Calculated properties

Task: estimate the DFT (r2SCAN) result for Ba3PtO4 in I4/mmm (-1% biaxial strain in the (001) plane).
Answer: ε_⊥ (normal to the (001) plane) 0.566 %